| compound | case | functional | remark | reaction energy from separated reactants to separated products [eV] |
|---|---|---|---|---|
| Ga DB backed by three N atoms near the interface of Si3N4 with the polar faces of GaN | 0.6 Å into the GaN from interface 1, the Ga face, (0001), of GaN against Si3N4, total charge 0, reaction: Ga• + H2 → Ga-H + H | DFT-r2SCAN | one path at one site in one model; an end point may not be fully relaxed; not checked against measurements | 1.13 |